| Formula | System | Functional | Remark | Result |
|---|---|---|---|---|
| interstitial Ti atom in Si-rich hydrogenated amorphous silicon nitride (a-SiN:H) containing 13 at.% H | for q = +2, averaged over cells with only the lowest-energy site of each counted | r2SCAN | this method missed its lab check; the glass is a bond-switching model | distance from Ti to its nearest atom 1.83 Å |
| a-InGaZnO (In:Ga:Zn = 3:2:1) | In atom (bonded to 5 O; 2.57 Å from the defect) at interstitial H (charge +1; as a hydroxyl; nearest metals In at 2.3 Å, In at 2.5 Å, In at 2.6 Å, Zn at 2.7 Å and In at 2.8 Å) | HSE06 on r²SCAN geometries | such values missed their lab check, which had only other elements; a learned potential made the glass | quadrupole coupling C_Q of ¹¹⁵In 266 MHz |
| clean InP(111)A-(2×2) surface | reaction AsH2C(CH3)3(g) → AsHC(CH3)3* + H* (dissociative adsorption; AsHC(CH3)3 goes to the In atom and H to the P atom) at two bonded surface atoms (bare In and bare P), in-plane supercell area 1.80 nm² | r²SCAN+rVV10 | - | length of the new As-In bond in the product 2.63 Å; length of the new H-P bond in the product 1.42 Å |
| Mn on the Si site at the (114)[1-10] symmetric tilt grain boundary in C11b MoSi2 | 1 solute atom per 0.81 nm² | r2SCAN | not checked against measurements; the host has moments that may be an artifact; the fracture surfaces are metastable | Rice-Wang change in the work of separation per solute atom (negative if embrittling) (solute at its most stable site on either fracture surface) 0.68 eV; change in the work of separation per area (solute at its most stable site on either fracture surface) 0.13 J/m²; free-surface segregation energy from a substitutional site in bulk MoSi2 (negative if bound) (solute at its most stable site on either fracture surface) -0.90 eV |